Crystal	Symmetry	Case	Functional	Computed lowest direct band-gap energy E_dir [eV]
CdHg2S2Se(0 1 0)	Cmc2_1, no. 36	10.9 Å film	N12-SX	1.515